First-principles data

| Crystal | Space group | Method | Remark | Energy of formation [eV/atom] |
|---|---|---|---|---|
| ordered GeMgSe0.5STe0.5 | Cm, No. 8 | DFT (LDA) | doubtful: it includes the strain energy of another functional's geometry | -0.7 |